EI fragmentation Ru(CO)3(N2) + e⁻ → [N2]⁺ + Ru(CO)3 + 2e⁻ (gas phase) by ωB97M-V//ωB97X-D3(BJ) (remark: not checked against measurements) => thermodynamic threshold energy at 0 K 16.75 eV
CO_ad → C_ad + O_ad on Al/Ir-terminated IrAl(110) by r2SCAN+rVV10//rev-vdW-DF2 (remark: the same calculation in rev-vdW-DF2 missed its lab check) => E_a from the adsorbed reactant 3.00 eV, transition-state energy relative to the gas-phase reactant 0.58 eV
an O vacancy near the interface of Al2O3 on As-terminated In0.5Ga0.5As(001), 1.0 Å into the amorphous Al2O3 from interface 1, the upper As-terminated (001) face of In0.5Ga0.5As against Al2O3, at a site bonded to 3 Al by HISS (remark: one site in one model; shallow levels aren't counted; includes a wider rearrangement of the stack) => defect charge q stable over the whole In0.5Ga0.5As bandgap 0.00 e
an isolated pair of neutral V and Tl atoms, lowest electronic state found, relative to the separate atoms by scalar-relativistic PBE0 (remark: not checked against measurements; lacks spin-orbit coupling, which matters here) => interatomic potential energy U(r) at r = 1 Å 180.5 eV, interatomic potential energy U(r) at r = 1.1 Å 119.2 eV, interatomic potential energy U(r) at r = 1.2 Å 80.09 eV, interatomic potential energy U(r) at r = 1.3 Å 54.09 eV, interatomic potential energy U(r) at r = 1.4 Å 36.49 eV, interatomic potential energy U(r) at r = 1.5 Å 24.55 eV
uncovered (110) face of molybdenum, reacted Si(nPr)Cl3 (split into C3H7Si (on Mo) and 3 × Cl (on Mo)), coverage 0.89 × 10¹⁴ cm⁻² by r2SCAN on r2SCAN+rVV10 geometries (remark: other products may be lower) => electron work function (EWF) with adsorbate 4.29 eV
α-quartz SiO2 (P3221), interstitial F, charge 0, spin 1/2, about C1 symmetry, nucleus: O with 2 Si at 1.68 to 2.04 Å, with the most spin by PBEsol on HSE06 geometries => ¹⁷O A_iso -28.1 MHz, ¹⁷O dipolar hyperfine coupling T (A∥ = a_iso + 2T) -102 MHz, e²qQ/h for ¹⁷O -9.55 MHz, net spin within the atom's Voronoi cell 0.665 electrons
chlorine-terminated silicon (100) in the 2×1 reconstruction (one Cl at each end of every dimer), one impact of a neutral 15 eV Ar atom, incident along the normal, aimed at a point 0.1 Å from the highest atom, which is Cl, on a line that passes 0.10 Å from Cl 1.9 Å above the top and 0.67 Å from Si at the top, slab at 0 K by r2SCAN molecular dynamics (remark: not checked against measurements; one trajectory, not a mean) => final translational energy E_f of scattered Ar 0.38 eV, E_f/E_i of the scattered Ar 2.5 %, polar emission angle of reflected argon, measured from the target normal 26 deg, total scattering angle of reflected Ar with respect to the incident beam direction 154 deg
gaseous GaFI2, name: fluorodiiodogallium by PBE0-D3(BJ)//ωB97X-D3(BJ) => ionization energy without geometry relaxation 9.76 eV